Calculated properties

With DFT (r2SCAN), we obtain for substitutional P on the N site in titanium gold nitride (Ti3AuN) (Cmcm) (1/6 substitution) a lattice parameter a of 3.151 Å, a b of 10.90 Å, a length of lattice vector c of 8.499 Å, a mean dopant–neighbour distance over the 6 closest atoms of 2.322 Å and a lattice volume change on a per-atom basis of 3.453 %.

With hybrid DFT (HSE06), we obtain for substitutional Na on the K site (next to 6 Bi and 8 K) in intermetallic K5AuBi2 (R-3m) (1/20 substitution) a lattice parameter a of 6.048 Å, a length of lattice vector c of 29.41 Å, a mean dopant–neighbour distance over the 14 closest atoms of 3.913 Å and a lattice volume change on a per-atom basis of -0.881 %.

With DFT (PBEsol), we obtain for N substituting for C (site 4 of 8) in ZrSiC2 (P3m1) (12.5% N) a lattice parameter a of 3.289 Å, a length of lattice vector c of 22.17 Å, a mean dopant–neighbour distance over the 4 closest atoms of 2.041 Å and a lattice volume change on a per-atom basis of -1.117 %.

With DFT (PBEsol), we obtain for substitutional Bi on the Sb site in lanthanum rhodium antimonide (La6RhSb2) (P31m) (1/6 substitution) a lattice parameter a of 8.646 Å, a length of lattice vector c of 4.111 Å, a mean dopant–neighbour distance over the 9 closest atoms of 3.362 Å and a lattice volume change on a per-atom basis of 0.583 %.